When Te replacing Se in cubic Y4AsSe3 [#221] (site fraction 1/12) is calculated with r2SCAN+SOC, the DOS within ~0.4 eV of EF is 0.434 states/eV per atom.

When orthorhombic SrGa2Al(110) [#62] (9.1-Å-thick slab) is calculated with r2SCAN+D3(BJ), the specific surface energy is 1.11 J m-2.